Computed values

DFT-r2SCAN run on Al2WO6 (P42/mnm) finished: high-frequency dielectric constant ε_∞ used in the polaron model = 4.49, static dielectric constant ε_0 in the Fröhlich polaron model = 19.4, average LO phonon energy = 95 meV
DFT-r2SCAN run on H₈Si₉C₄O₁₅F₆ (P1, #1) finished: high-frequency dielectric constant ε_∞ used in the polaron model = 2.05
perturbation theory for the dielectric response (r2SCAN) run on In2 O5 Ti1 (Pnma, #62) finished: high-frequency dielectric constant ε_∞ used in the polaron model = 4.96